{"formula": "MoSTe", "sg": "R3m, no. 160", "xc": "evGW0@r2SCAN", "theoretical min. direct gap [eV]": 1.866}
{"formula": "R-Nb2O5", "sg": "C2/m", "case": "+1.8% shear strain between [010] and [001]", "observed": "unstrained Nb2O5 (orthorhombic, Pbam): band gap = 3.5 eV", "xc": "B1WC", "theoretical min. direct gap [eV]": 4.303}
{"formula": "Sr2GeO4", "sg": "P21/m, no. 11", "case": "pressurized to 2 GPa", "xc": "hybrid DFT (HSE06)", "theoretical min. direct gap [eV]": 5.530}
{"formula": "AlInSc2N4", "sg": "R-3m, no. 166", "xc": "hybrid DFT (HSE06)", "theoretical min. direct gap [eV]": 3.408}
{"formula": "NbInNa2O4", "sg": "I-42m, no. 121", "xc": "r2SCAN+D3(BJ)", "theoretical min. direct gap [eV]": 3.239}
{"formula": "HfMgN2", "sg": "R-3m, no. 166", "case": "pressurized to 5 GPa", "xc": "SCAN0", "theoretical min. direct gap [eV]": 4.530}
{"formula": "Cu2InGaS4", "sg": "I-4", "case": "on the lattice of Cu2InGaSe4", "xc": "evGW0@r2SCAN", "theoretical min. direct gap [eV]": 2.704}
{"formula": "Rb2InBiI6", "sg": "R3", "case": "at 1 GPa", "xc": "DSH", "theoretical min. direct gap [eV]": 1.091}